DFT results

At the HSE12s level, the (001) face of monoclinic Tl6SePo2 (#12) (8.2-Å-thick slab) shows a theoretical minimum vertical band gap of 0.857 eV. According to DFT-HSE06, the (010) face of monoclinic CsSnF2Br (#8) (7.1-Å-thick slab) has a theoretical minimum vertical band gap of 4.096 eV.